DFT results

r2SCAN gives CdSiN2 (Pna21) a maximum squared thickness-shear coupling factor of 3.6 %, a max. e31,f (clamped film) of 0.85 C/m² and a max. energy harvesting FoM of 7.1 GPa.